First-principles data

r2SCAN meta-GGA run on CuAg3I4 [P-43m, #215] finished: electron effective mass m* = 0.19 mₑ
DFT (PBE) run on Ca10ZnCdO12 [C2/m] finished: electron effective mass m* = 0.42 mₑ
rVV10 run on PdPtTe4O10 [P-1] finished: electron effective mass m* = 2.09 mₑ
DFT (PBEsol) run on Na3Ba2SrP3 [Amm2, #38] finished: electron effective mass m* = 0.34 mₑ
DFT (PBEsol) run on cubic CsSnCl3 [Pm-3m] finished: electron effective mass m* = 0.14 mₑ
optB86b-vdW run on Mg2SnSiN4 [Pc] finished: electron effective mass m* = 0.27 mₑ
vdW-DF-C09 run on Hf5GeN8 [R-3m, #166] finished: electron effective mass m* = 0.25 mₑ
DFT (PBE) run on Ba2Pb2Hf2ZrTiO12 [Fmmm, #69] finished: electron effective mass m* = 0.87 mₑ
r2SCAN meta-GGA run on MgSn4GeO6 [Pmm2, #25] finished: electron effective mass m* = 0.41 mₑ
DFT-LDA run on ScIn2AlO6 [Cm, #8] finished: electron effective mass m* = 0.32 mₑ
rev-vdW-DF2 run on HfBr4 [P2/c, #13] (remark: doubtful) finished: electron effective mass m* = 2.41 mₑ
DFT (PBE) run on NaLiCO3 [C2/m] finished: electron effective mass m* = 0.71 mₑ
DFT (PBE) run on HfZrTiSiO8 [P2, #3] finished: electron effective mass m* = 1.00 mₑ
DFT-LDA run on InGaSSe [R3m, #160] finished: electron effective mass m* = 0.11 mₑ
PBE+D3(BJ) run on CuI [P3m1, #156], ultrathin sheet, 1 layer finished: electron effective mass m* = 0.35 mₑ
DFT-LDA run on ordered AlAs0.75P0.25 [P-43m, #215] finished: electron effective mass m* = 0.30 mₑ
PBE+D3(BJ) run on HfSSe [P3m1, #156] finished: electron effective mass m* = 0.50 mₑ
DFT-LDA run on Ba3CaZr4O12 [P-42m, #111] finished: electron effective mass m* = 0.71 mₑ
DFT-LDA run on W2S3Se [Pmn21], sheet, 2 layers (remark: doubtful) finished: electron effective mass m* = 0.51 mₑ
DFT (PBE) run on ordered Na0.5Li0.5Se [P3m1, #156] finished: electron effective mass m* = 0.21 mₑ
DFT (PBE) run on TiSiC2 [P3m1, #156] finished: electron effective mass m* = 0.78 mₑ
DFT (PBEsol) run on HfZrTiGeO8 [I-4] finished: electron effective mass m* = 2.22 mₑ
DFT (PBEsol) run on KLiBi2O6 [R32, #155] (remark: doubtful: the gap is so narrow that the bands may be inverted) finished: electron effective mass m* = 1.06 mₑ
DFT (PBEsol) run on TiSiO4 [I4_1md, #109] finished: electron effective mass m* = 1.87 mₑ